First-principles data

| Formula | Symmetry | Functional | Result | measured |
|---|---|---|---|---|
| monoclinic ZrO2 | P21/c | HSE06+BSE | ground-state direct-exciton binding energy 0.455 eV; excitation energy of the lowest-lying bright excitonic state 4.766 eV; BSE refractive index at 589 nm 2.284 | refractive index = 2.2 (baddeleyite, at 589 nm) |
| LiVO3 | Cm | HSE06+BSE | ground-state direct-exciton binding energy 2.636 eV; excitation energy of the lowest-lying bright excitonic state 2.844 eV | - |